Simulation summary

Ca2ScO3 (space group Immm) by GGA-PBEsol => heat of formation -3.00 eV/atom
As4CdGeSnZn (space group No. 1) by r²SCAN+rVV10 (remark: doubtful: it includes the strain energy of another functional's geometry) => heat of formation -0.17 eV/atom